C2H4 adsorbed on the hydroxylated monoclinic HfO2 (-111) surface (2.3 terminal OH/nm² and 2.3 bridging OH/nm²) (coverage 0.76 per nm², intact) was studied in HSE06-D3//r2SCAN+rVV10 (remark: not checked against measurements), where its electronic adsorption energy ΔE_ads, exothermic negative equals -0.60 eV.

Within r2SCAN+rVV10, an isolated Ru adatom on a pseudomorphic Pd monolayer on Cu(100) (remark: the adatom is metastable, as it's lower once it enters or rearranges the surface; the adatom is partly embedded, or the surface buckles under it; probably depends on the cell's size; the added element's arrangement is assumed) is found to have an energy change on swapping places with a surface atom of -0.587 eV.

the gas-phase dissociative ionization e⁻ + Ir(EtCp)(cod) → Ir(cod)⁺ + EtCp + 2 e⁻ (cod: 1,5-cyclooctadiene) was studied in ωB97M-V//ωB97X-D3(BJ) (remark: not checked against measurements), where its E_th (thermochemical, 0 K) equals 10.96 eV.

Within r2SCAN+rVV10//rev-vdW-DF2, the transfer of one iodine atom from adsorbed CH3I to the Mo/N-terminated β-Mo2N(001) surface to leave adsorbed CH3 (remark: the same calculation in rev-vdW-DF2 missed its lab check; may include the slab's own magnetism) is found to have an intrinsic activation energy of the surface step, from the adsorbed reactant of 0.07 eV and an E_a,app (from the gas-phase reactant) of -1.15 eV.

Within DFT-r2SCAN, monoclinic (P21/c) HfO2 with Nd on 12.5% of the cation sites and compensating vacancies on 3.12% of the O sites (stress-free, one quasi-random Hf28Nd4O62 cell) (remark: not checked against measurements) is found to have a one third of the trace of the optical dielectric tensor of 4.47.

Within DFT-r2SCAN, an extra H atom in amorphous MoN (in one cell, at the most stable site, with nearby atoms Mo 1.84, Mo 1.94, Mo 2.24 Å away, without zero-point energy) (remark: not checked against measurements; a learned potential made the glass) is found to have a solution energy E_s per dissolved atom at the energetically preferred site, from H2 gas of -0.29 eV.

Within a collision-limit estimate on CCSD(T)//PBE0-D3(BJ), the gas-phase reaction SrEt2 → SrEt + Et (remark: not checked against measurements) is found to have a log10 of an upper bound on the high-pressure rate constant in s⁻¹ at 200 °C of -0.8, a log10 of an upper bound on the high-pressure rate constant in s⁻¹ at 300 °C of 2.6 and a log10 of an upper bound on the high-pressure rate constant in s⁻¹ at 400 °C of 5.0.

Within optB88-vdW//rev-vdW-DF2, AlCl* + H* → Al* + HCl* on Al/Sc-terminated Al3Sc(111) (remark: the same calculation in rev-vdW-DF2 missed its lab check; only an estimate, as no saddle converged; the top lies below the separated reactants or products) is found to have an activation barrier with respect to the separately adsorbed reactants of 1.76 eV.

A complex of a missing Ge atom and an O interstitial in zinc-blende SiGe (an ordered alloy, charge 0, atom: Si with 1 O at 1.69 Å and 3 Ge at 2.39 to 2.53 Å, 1.7 Å from the defect) was studied in DFT-r2SCAN, where its net Bader charge on Si in the ground state equals 1.07 e and its Si Bader charge variation ΔQ with respect to the perfect lattice equals 0.72 e.

the reaction Ru(chd)(CO)2* → Ru(chd)(CO)* + CO* on Ru(0001) (chd: 1,3-cyclohexadiene) was studied in harmonic transition-state theory on optB88-vdW//rev-vdW-DF2 (remark: the same calculation in rev-vdW-DF2 missed its lab check on barriers), where its 200 °C forward rate constant, log10(k/s⁻¹) equals 11.0, its 300 °C forward rate constant, log10(k/s⁻¹) equals 11.4, its 400 °C forward rate constant, log10(k/s⁻¹) equals 11.7 and its log10 of the reverse rate constant in s⁻¹ at 300 °C, per site at unit coverages equals 9.7.

Within PBEsol on HSE06 geometries, a Fe atom occupying a Si lattice site in low quartz (silicon(IV) oxide) (charge -1, spin 5/2, about C2 symmetry, nucleus: O with 1 Si at 1.58 Å and 1 Fe at 1.83 Å, 1.83 Å from the atom with the most spin, mean of 2 alike) is found to have a ¹⁷O Fermi contact term of -13.6 MHz, an axial component of the ¹⁷O hyperfine tensor, (A∥ − A_iso)/2 of -1.66 MHz, a C_Q(¹⁷O) of -2.91 MHz and a local spin population from Voronoi analysis of 0.212 electrons.

Within rev-vdW-DF2, the reaction cyclo[CH(SiI3)CHCHCHCH]* → cyclo[CH(SiI2)CHCHCHCH]* + I* on Si-terminated hexagonal MoSi2(10-11) (remark: not checked against measurements; the surface itself rearranges) is found to have a reaction energy E_rxn, non-interacting separate adsorbates of -1.13 eV.